Formula	Space group	Functional	Result
Ge<sub>5</sub>La	Immm	r2SCAN meta-GGA	mean on site force constant (La) 86 N/m; mean on site force constant (Ge) 78 N/m
Ca<sub>2</sub>CuF<sub>6</sub>	Cmce	r2SCAN meta-GGA	mean on site force constant (Ca) 140 N/m; mean on site force constant (Cu) 263 N/m; mean on site force constant (F) 106 N/m
Ba<sub>2</sub>S<sub>4</sub>Ti	Pnma	r2SCAN+rVV10	mean on site force constant (Ba) 58 N/m; mean on site force constant (Ti) 339 N/m; mean on site force constant (S) 113 N/m
NiO<sub>3</sub>V	P-1	r2SCAN+U	mean on site force constant (Ni) 193 N/m; mean on site force constant (V) 376 N/m; mean on site force constant (O) 220 N/m